| Crystal | Space group | Theory | C33 [GPa] | C44 [GPa] | ν_VRH | Polycrystalline P-wave velocity [km s⁻¹] | Transverse elastic wave velocity in the polycrystal [km s⁻¹] | ΘD (elastic) [K] |
|---|---|---|---|---|---|---|---|---|
| calcium magnesium nitride (CaMg2N2) | #164 | WC | 162.8 | 92.90 | 0.200 | 8.274 | 5.065 | 704.1 |